| Crystal | Symmetry | Case | Method | Mean Si–O distance (defect Si to 6 O neighbours) [Å] | Total spin magnetic moment [μ_B] |
|---|---|---|---|---|---|
| rhombohedral LaAlO3 | R-3c | Ca on La's site next to Si on Al's site, charge 0, C1 symmetry | r²SCAN | 1.814 | 0 |